First-principles data

Crystal & System & Functional & Remark & Mean Bader charge of Fe [e] & Mean Bader charge of Hf [e] & Mean Bader charge of Zr [e] & Mean Bader charge of O [e] \\
\hline
tetragonal (P42/nmc) Hf0.5Zr0.5O2 with Fe on 12.5% of the cation sites and compensating vacancies on 3.12% of the O sites & stress-free, one quasi-random Hf14Zr14Fe4O62 cell & r2SCAN+rVV10 & the tetragonal cell is distorted, and is tetragonal only on average & 1.84 & 2.73 & 2.69 & -1.34 \\